DFT results

- Rb3Ti2Cl9 (Cmc2_1, No. 36): r²SCAN+U+rVV10 band gap pressure coefficient -62.1 meV/GPa, calculated volume deformation potential of the band gap aV 1.12 eV, calculated logarithmic volume derivative of the minimum direct bandgap 1.12 eV, volume dependence of the magnetic moment, ∂ln m/∂ln V 0.05, incompressibility K 18.0 GPa
- ScNbO4 (Cmmm): r2SCAN meta-GGA band gap pressure coefficient 6.8 meV/GPa, calculated volume deformation potential of the band gap aV -1.33 eV, calculated logarithmic volume derivative of the minimum direct bandgap -1.38 eV, incompressibility K 196 GPa
- SrCaZnSb2 (Cmc2_1, No. 36): r²SCAN+rVV10 band gap pressure coefficient -77.2 meV/GPa, calculated volume deformation potential of the band gap aV 3.10 eV, calculated logarithmic volume derivative of the minimum direct bandgap 2.29 eV, incompressibility K 40.1 GPa
- Be2Ge2AsP3 (C2, No. 5): r2SCAN meta-GGA band gap pressure coefficient -20.1 meV/GPa, calculated volume deformation potential of the band gap aV 1.75 eV, calculated logarithmic volume derivative of the minimum direct bandgap 2.20 eV, incompressibility K 87.2 GPa
- In5Se5Cl (P2_1/m, No. 11): r²SCAN+rVV10 band gap pressure coefficient -134 meV/GPa, calculated volume deformation potential of the band gap aV 4.79 eV, calculated logarithmic volume derivative of the minimum direct bandgap 5.21 eV, incompressibility K 35.9 GPa
- SrGa2Te4 (Cccm, No. 66): r²SCAN+rVV10 band gap pressure coefficient -85.4 meV/GPa, calculated volume deformation potential of the band gap aV 2.38 eV, calculated logarithmic volume derivative of the minimum direct bandgap 1.68 eV, incompressibility K 27.8 GPa
- NaAuS4O14 (P2_1/c, No. 14): r2SCAN meta-GGA band gap pressure coefficient -25.6 meV/GPa, calculated volume deformation potential of the band gap aV 0.40 eV, calculated logarithmic volume derivative of the minimum direct bandgap 0.40 eV, incompressibility K 15.6 GPa
- SrYAuTe2Se (Cmcm, No. 63): r²SCAN+rVV10 band gap pressure coefficient -46.3 meV/GPa, calculated volume deformation potential of the band gap aV 2.31 eV, calculated logarithmic volume derivative of the minimum direct bandgap 1.14 eV, incompressibility K 49.9 GPa
- ZnAl2SiO6 (C2/c, No. 15): r2SCAN meta-GGA band gap pressure coefficient -5.7 meV/GPa, calculated volume deformation potential of the band gap aV 0.23 eV, calculated logarithmic volume derivative of the minimum direct bandgap -0.56 eV, incompressibility K 39.8 GPa
- Ta2VO6 (C2/m): r²SCAN+U band gap pressure coefficient -29.4 meV/GPa, calculated volume deformation potential of the band gap aV 3.50 eV, calculated logarithmic volume derivative of the minimum direct bandgap 3.73 eV, volume dependence of the magnetic moment, ∂ln m/∂ln V 0.06, incompressibility K 119 GPa
- EuAt2 (P-3m1, No. 164): r²SCAN+rVV10 band gap pressure coefficient -180 meV/GPa, calculated volume deformation potential of the band gap aV 2.35 eV, calculated logarithmic volume derivative of the minimum direct bandgap 2.30 eV, volume dependence of the magnetic moment, ∂ln m/∂ln V -0.01, incompressibility K 13.0 GPa
- LiTaO3 (Pnma, No. 62): r2SCAN meta-GGA band gap pressure coefficient 66.3 meV/GPa, calculated volume deformation potential of the band gap aV -3.59 eV, calculated logarithmic volume derivative of the minimum direct bandgap -3.59 eV, incompressibility K 54.2 GPa; vs experimental value: LiTaO3 (R3c): bulk modulus = 125.9 GPa (single crystal, 298 K, constant E, Reuss value from measured single-crystal elastic constants)